DFT results

PBEsol predicts that Sc6PSb5 in C2/m, no. 12 has a formation enthalpy of -1.0 eV/atom.